Crystal, Symmetry, Case, Method, Result
LaCo3Ga2, P6/mmm, (20-21) surface, RPBE, RPBE adsorption energy of H -0.60 eV; RPBE adsorption energy of S -2.475 eV; hydrogen adsorption energy minus sulfur adsorption energy calculated with the RPBE functional 1.88 eV
Ir3Te8, R-3, (10-11) surface, RPBE, RPBE adsorption energy of H -0.619 eV; *CO adsorption energy ΔE from RPBE -1.46 eV; ΔE_H* − ΔE_CO* from RPBE 0.84 eV
ordered MgSe0.5S0.5, "P-4m2, no. 115", (112) face, RPBE, RPBE adsorption energy of H 1.92 eV
Li4Pr3Ge4, "Immm, no. 71", (121) face, RPBE, RPBE adsorption energy of H -0.32 eV; *OH adsorption energy ΔE from RPBE -1.67 eV; ΔE_H* − ΔE_OH* from RPBE 1.35 eV